Formula  Symmetry  Theory  Formation energy [eV/atom]
lanthanum gallium oxide (La$_2$GaO$_2$)  I4/mmm  DFT-r2SCAN  -2.53
Lu-Pd-Pt-Al compound Lu$_4$PdPtAl$_2$  Pmm2  PET-OMat-S (machine-learned potential)  -0.75